Computed values

RbGdSe2 (No. 166), at 600 K
functional: r2SCAN+rVV10
median phonon MFP for thermal transport: 8.4 nm
median heat-carrier speed: 1.7 km/s
median phonon lifetime (heat-carrying modes): 4.8 ps

SnNbF7 (No. 11), electrons in the conduction band
functional: HSE06+SOC
remark: The electrons are so heavy that they may hop rather than move in bands, which the calculation assumes
S at carrier concentration 1e+18 cm⁻³ and T = 300 K: -736 μV K⁻¹
S at carrier concentration 1e+19 cm⁻³ and T = 300 K: -538 μV K⁻¹
S at carrier concentration 1e+20 cm⁻³ and T = 300 K: -341 μV K⁻¹
S at carrier concentration 1e+21 cm⁻³ and T = 300 K: -159 μV K⁻¹

tetragonal Cu2S
functional: DFT-r2SCAN
remark: without LO-TO splitting
top zone-centre optical mode: 324 cm^-1

Sr2NiSbO6 (No. 87), at 300 K
functional: r2SCAN+U
phonon frequency below which 50% of the heat is carried for a grain size of 100 nm: 90 cm^-1
phonon frequency below which 90% of the heat is carried for a grain size of 100 nm: 300 cm^-1

BiCu2O2(PO4) (No. 62), at 600 K
functional: DFT-r2SCAN
κ_L: 1.5 W m⁻¹ K⁻¹
monoisotopic lattice thermal conductivity: 1.5 W m⁻¹ K⁻¹
phonon thermal conductivity κ_ph in grains of size 100 nm: 1.4 W m⁻¹ K⁻¹
thermal diffusivity due to phonons: 0.47 mm²/s
constant-volume heat capacity: 3.14 MJ/(m³ K)
heat-capacity-weighted phonon–phonon linewidth in per cent of frequency: 5.2

Sr3P4O13 (P-1)
functional: DFT-r2SCAN
energy above the convex hull: 0.0 meV per atom
cohesive energy (E_coh): 5.69 eV/atom
mass per unit volume: 3.66 g cm⁻³

La3AuO6 (No. 10)
functional: DFT-r2SCAN
mean vibrational wavenumber of the La sublattice: 138 cm^-1
mean vibrational wavenumber of the Au sublattice: 151 cm^-1
mean vibrational wavenumber of the O sublattice: 376 cm^-1

Co-åkermanite (Ca2CoSi2O7)
functional: r2SCAN+U and HSE06
maximum polar-mode LO frequency ω_LO: 1090 cm^-1

CaGe2O5 (Pbam)
functional: DFT-r2SCAN
percentage change in lattice constant a for a volume change of 1%: 0.53
percentage b-axis strain at 1% volumetric strain: 0.21
percent change in lattice parameter c per 1% change in volume: 0.26

PdO2 (No. 58)
functional: HSE06+SOC
intrinsic carrier density at 900 K: 1e+17 cm⁻³

HfGeSe (No. 129)
functional: PBEsol+SOC
ħω_max: 32 meV

In2O(PO4) (No. 2), positive charge carriers (holes)
functional: HSE06+SOC
S at carrier concentration 1e+18 cm⁻³ and T = 900 K: 790 μV K⁻¹
S at carrier concentration 1e+19 cm⁻³ and T = 900 K: 591 μV K⁻¹
S at carrier concentration 1e+20 cm⁻³ and T = 900 K: 393 μV K⁻¹
S at carrier concentration 1e+21 cm⁻³ and T = 900 K: 194 μV K⁻¹

Y2VO4(AsO4) (I-4m2), at 300 K
functional: DFT-r2SCAN
median phonon MFP for thermal transport: 33 nm
median heat-carrier speed: 3.5 km/s
median phonon lifetime (heat-carrying modes): 9.3 ps

Mg6Sn2Si (Immm), holes
functional: HSE06+SOC
S at carrier concentration 1e+18 cm⁻³ and T = 600 K: -60 μV K⁻¹
S at carrier concentration 1e+19 cm⁻³ and T = 600 K: 253 μV K⁻¹
S at carrier concentration 1e+20 cm⁻³ and T = 600 K: 187 μV K⁻¹
S at carrier concentration 1e+21 cm⁻³ and T = 600 K: 67 μV K⁻¹

Hg(OH)F (No. 19)
functional: DFT-r2SCAN
square of the largest thickness-shear coupling factor k: 0.1 %
largest effective e_31 of a substrate-clamped film: 0.06 C m⁻²
max. energy harvesting FoM: 0.05 GPa

Mg3P2 (No. 137), at 300 K
functional: DFT-r2SCAN
a-axis lattice thermal conductivity: 5.0 W m⁻¹ K⁻¹
lattice thermal conductivity κ_l in the b direction: 5.0 W m⁻¹ K⁻¹
lattice thermal conductivity along the c axis: 4.7 W m⁻¹ K⁻¹